Simulation summary

According to r²SCAN, MnNi<sub>4</sub>Be<sub>2</sub>Ga (P4/mmm) has a maximum local moment m<sub>max</sub> of 3.60 μ_B, a spontaneous magnetization of 0.00 T, a magnitude of the spin polarisation P at the Fermi energy of 0.00 % and a ferromagnetic stabilization energy relative to the lowest competing magnetic order of -186 meV per magnetic atom.